At the LC-ωPBE-D3(BJ)/SMD//B3LYP-D4 level, Si-N bond breaking by H2O, with assistance from H₃PO₄, in the water-solvated Si(NH₂)₃-NHBH₂ cluster model of SiBN (3 further explicit waters, etchant at 1 mol/L, an alternative to the lowest path found, associative path) (remark: this method missed its lab check; ωB97M-V's Si-N barriers are far below those from measured etch rates) shows an effective activation Gibbs energy at 25 °C (maximum rise above the lowest preceding minimum, reactants included) of 98.3 kJ/mol.
According to HSE06 hybrid DFT, a germanium-on-phosphorus substitution (Ge_P) in indium monophosphide (charge 0, spin 1/2, about C1 symmetry, nucleus: P with 4 In at 2.56 to 2.58 Å, 4.19 Å from the atom with the most spin) (remark: sensitive to the k-mesh) has an integrated spin magnetization in the atom's Voronoi volume of 0.073 electrons, a s-projected spin magnetization within the atom's PAW sphere of 0.002 electrons, a site-projected net spin of p character (PAW sphere) of 0.042 electrons and a d-projected spin magnetization within the atom's PAW sphere of 0.001 electrons.
According to PBEsol on HSE06 geometries, the zirconium-nitrogen pair (Zr_Hf–Nᵢ) in baddeleyite-type hafnium(IV) oxide (charge +2, spin 1/2, about C1 symmetry, nucleus: Zr with 7 O at 2.07 to 2.29 Å and 1 N at 2.40 Å, part of the defect, 2.4 Å from the atom with the most spin) (remark: the isotropic part is numerically unsure by about 3 MHz; the isotropic part lacks core polarization) has a ⁹¹Zr isotropic hyperfine coupling constant of 4.57 MHz.
At the r2SCAN meta-GGA level, the N-terminated NaCl-type TaN(111)/fcc Rh(111) heterostructure (listed from the bottom up, matched at 3:4 surface cells, strained by up to 0.1%, each crystal's close-packed rows turned from the last one's by 30°) (remark: an idealized interface; a layer is distorted or partly rebuilt) shows a net Bader charge per unit area of the lower TaN of 4.6 e/nm² and a Q_Bader/A of the upper Rh of -4.6 e/nm².